Simulation summary

## Sn4Ge4SeSTe6 [Pm]
PBEsol results
50th-percentile optical transition energy: 1.405 eV
energy relative to the composition-weighted average of Sn₂Ge₂STe₃ and Sn₂Ge₂SeTe₃ in their R3m forms: 0.738 meV per atom

## Ba2BiSbO6 [C2/m]
PBEsol results
50th-percentile optical transition energy: 6.662 eV
energy relative to the composition-weighted average of BaBiO₃ and BaSbO₃ in their P1̄ forms: -117.5 meV per atom

## orthorhombic SrYCuSeTe₂ [#63]
PBEsol results
50th-percentile optical transition energy: 3.737 eV

## Yb2O2Se [P-3m1]
M11 results
50th-percentile optical transition energy: 12.80 eV

## orthorhombic Cs₂Na₄CuAgO₄ [#65]
HSE06 results
50th-percentile optical transition energy: 7.359 eV
energy relative to the composition-weighted average of CsNa₂CuO₂ and CsNa₂AgO₂ in their I4/mmm forms: 2.910 meV per atom

## TeO2 [Pmc21]
HSE06+D3 results
50th-percentile optical transition energy: 8.117 eV

## triclinic Na₂Li₂HfO₄ [#2]
HSE06 results
50th-percentile optical transition energy: 10.54 eV

## trigonal Ga₅AlN₅As [#143], In substitutional on Ga (In_Ga) (site 3 of 3), x_In = 20%
revTPSS results
50th-percentile optical transition energy: 5.559 eV

## orthorhombic MgHfTiO₅ [#36]
PBEsol results
50th-percentile optical transition energy: 7.390 eV

## monoclinic Cd₂TaNbO₇ [#8]
HSE06 results
50th-percentile optical transition energy: 9.372 eV

## monoclinic In₂AlPAs₂ [#6]
PBEsol results
50th-percentile optical transition energy: 3.803 eV

## orthorhombic Cd₄SiGeSe₈ [#38]
HSE06 results
50th-percentile optical transition energy: 5.980 eV

## monoclinic Pd₂SiGeSe₆ [#8]
HSE06 results
50th-percentile optical transition energy: 4.843 eV

## rhombohedral calcium orthovanadate (Ca₃V₂O₈) [#166]
HSE06 results
50th-percentile optical transition energy: 9.358 eV

## Zn4STe2Se [Pm]
HSE06 results
50th-percentile optical transition energy: 5.996 eV

## trigonal Sr₃Al₃Ge₂NbO₁₄ [#150]
HSE06 results
50th-percentile optical transition energy: 11.77 eV